DFT results

r2SCAN run on indium zinc oxide (amorphous, 1 In per 2 Zn), O atom (bonded to 1 In and 3 Zn; 3.10 Å from the defect) at an O vacancy holding two H (charge +2; as one H on metal and a hydroxyl; the missing O was bonded to 2 In and 1 Zn; nearest metals Zn at 1.9 Å, In at 2.0 Å, In at 2.0 Å, In at 3.2 Å and Zn at 3.9 Å) (remark: not checked against measurements; a learned potential made the glass; without the cell's charged background, about 0.2 eV higher per unit of positive charge; with the core hole its sign may differ) finished: ΔE_B(O 1s, initial state) with respect to the pristine-film O average = 0.39 eV, ΔE_B(O 1s, initial state) with respect to the same site in the defect-free cell = 0.11 eV
r2SCAN run on amorphous In-Ga-Zn oxide (In:Ga:Zn = 3:2:1), O atom (bonded to 2 In and 1 Ga; to 3 In and 1 Ga without the defect; 2.73 Å from the defect) at an O vacancy holding two H (charge 0; as two H on metals; the missing O was bonded to 3 In and 1 Ga; nearest metals In at 2.1 Å, Ga at 2.2 Å, In at 2.4 Å, In at 2.4 Å and Ga at 3.7 Å) (remark: not checked against measurements; a learned potential made the glass; with the core hole its sign may differ) finished: ΔE_B(O 1s, initial state) with respect to the pristine-film O average = -0.25 eV, ΔE_B(O 1s, initial state) with respect to the same site in the defect-free cell = -0.43 eV